Computed values

compound; case; method; result
gaseous (SiMe2O)3; name: hexamethylcyclotrisiloxane; ωB97M-V//ωB97X-D3(BJ); "C 2p component of the MO emptied upon vertical ionization 56 %; O 2p component of the MO emptied upon vertical ionization 29 %; C 2s component of the MO emptied upon vertical ionization 6 %; portion of the vertically ionised orbital falling outside the shells occupied in the free atoms 5 %; RMS radius of the orbital vacated by vertical ionization 2.8 Å"
gaseous InMe2(CH2tBu); name: dimethyl(neopentyl)indium; ωB97M-V//ωB97X-D3(BJ); "C 2p component of the MO emptied upon vertical ionization 75 %; In 5p component of the MO emptied upon vertical ionization 11 %; H 1s component of the MO emptied upon vertical ionization 6 %; C 2s component of the MO emptied upon vertical ionization 4 %; RMS radius of the orbital vacated by vertical ionization 2.2 Å"
gaseous InF3(py); name: trifluoro(pyridine)indium; ωB97M-V//ωB97X-D3(BJ); "C 2p component of the MO emptied upon vertical ionization 97 %; RMS radius of the orbital vacated by vertical ionization 1.7 Å"
gaseous Zr(tBu)Cl3; name: (tert-butyl)trichlorozirconium; ωB97M-V//ωB97X-D3(BJ); "C 2p component of the MO emptied upon vertical ionization 52 %; Zr 4d component of the MO emptied upon vertical ionization 20 %; H 1s component of the MO emptied upon vertical ionization 16 %; Cl 3p component of the MO emptied upon vertical ionization 4 %; RMS radius of the orbital vacated by vertical ionization 1.8 Å"
gaseous InMe2(vinyl); name: dimethyl(vinyl)indium; ωB97M-V//ωB97X-D3(BJ); "C 2p component of the MO emptied upon vertical ionization 67 %; H 1s component of the MO emptied upon vertical ionization 13 %; In 5p component of the MO emptied upon vertical ionization 11 %; C 2s component of the MO emptied upon vertical ionization 6 %; RMS radius of the orbital vacated by vertical ionization 2.1 Å"
gaseous WO2Et2; name: diethyldioxotungsten; ωB97M-V//ωB97X-D3(BJ); "C 2p component of the MO emptied upon vertical ionization 54 %; O 2p component of the MO emptied upon vertical ionization 24 %; H 1s component of the MO emptied upon vertical ionization 9 %; W 5d component of the MO emptied upon vertical ionization 9 %; RMS radius of the orbital vacated by vertical ionization 2.2 Å"
gaseous Ru(C6H6)2; name: bis(benzene)ruthenium; ωB97M-V//ωB97X-D3(BJ); "C 2p component of the MO emptied upon vertical ionization 60 %; Ru 4d component of the MO emptied upon vertical ionization 32 %; RMS radius of the orbital vacated by vertical ionization 2.0 Å"
gaseous SiF3(acac); name: (acetylacetonato)trifluorosilane; ωB97M-V//ωB97X-D3(BJ); "C 2p component of the MO emptied upon vertical ionization 63 %; O 2p component of the MO emptied upon vertical ionization 28 %; RMS radius of the orbital vacated by vertical ionization 1.7 Å"
gaseous chd; name: 1,3-cyclohexadiene; ωB97M-V//ωB97X-D3(BJ); "C 2p component of the MO emptied upon vertical ionization 92 %; H 1s component of the MO emptied upon vertical ionization 7 %; RMS radius of the orbital vacated by vertical ionization 1.8 Å"
gaseous C2F3; name: trifluorovinyl radical; ωB97M-V//ωB97X-D3(BJ); "C 2p component of the MO emptied upon vertical ionization 62 %; F 2p component of the MO emptied upon vertical ionization 30 %; portion of the vertically ionised orbital falling outside the shells occupied in the free atoms 7 %; RMS radius of the orbital vacated by vertical ionization 1.4 Å"
gaseous Ru(C2H4)(CO)4; name: tetracarbonyl(ethylene)ruthenium; ωB97M-V//ωB97X-D3(BJ); "C 2p component of the MO emptied upon vertical ionization 40 %; Ru 4d component of the MO emptied upon vertical ionization 38 %; C 2s component of the MO emptied upon vertical ionization 9 %; O 2p component of the MO emptied upon vertical ionization 6 %; RMS radius of the orbital vacated by vertical ionization 1.8 Å"
gaseous Ga(iPr)3; name: triisopropylgallium; ωB97M-V//ωB97X-D3(BJ); "C 2p component of the MO emptied upon vertical ionization 65 %; H 1s component of the MO emptied upon vertical ionization 16 %; Ga 4p component of the MO emptied upon vertical ionization 13 %; RMS radius of the orbital vacated by vertical ionization 2.2 Å"